First-principles data

Q: What does hybrid DFT (HSE06) give for a neutral O interstitial in NiCu3 (C2/m) (32-atom cell, Ni-rich) (remark: doubtful: it includes the strain energy of another functional's geometry)?
A: The ΔEf is 0.5 eV.

Task: estimate the DFT (r2SCAN) result for Cr2CoIrC (C2/m) (remark: doubtful: it includes the strain energy of another functional's geometry).
Answer: E_f 0.1 eV atom⁻¹